Computed values

With r2SCAN, we obtain for a Ga atom (bonded to 4 O; 2.43 Å from the defect) at interstitial H (charge -1; as a hydroxyl; nearest metals Ga at 2.4 Å, Zn at 2.6 Å, In at 2.6 Å, Ga at 3.0 Å and Ga at 3.1 Å) in reduced-density amorphous InGaZnO4 (ρ = 4.75 g cm⁻³) (remark: not checked against measurements; a learned potential made the glass; metals trap two of the electrons, and in HSE06 such forms are almost never as stable as charge +1; includes a lasting rearrangement of the glass; without the cell's charged background, about 0.2 eV higher per unit of positive charge; with the core hole its sign may differ) an initial-state Ga 1s core-level shift (CLS) from the mean Ga binding energy in the defect-free film of 0.32 eV and an initial-state Ga 1s core-level binding energy shift relative to the same atom in the defect-free structure of 0.89 eV. Calculations on Ca-doped, O-deficient tetragonal ZrO2 (P42/nmc) with Ca on 6.25% of cation sites and compensating vacancies on 3.12% of O sites (no applied stress, one SQS realization with cell contents Zr30Ca2O62) with r2SCAN+rVV10 (remark: this method missed its lab check; the cell is held, and may deform if free; functionals disagree widely) yield an ε_r^S (static, mean) of 43.2, a minimum principal value of the static relative permittivity tensor at fixed strain of 24.1, an intermediate principal static κ at fixed strain of 47.8 and a largest principal low-frequency dielectric constant, clamped (fixed strain) of 57.5.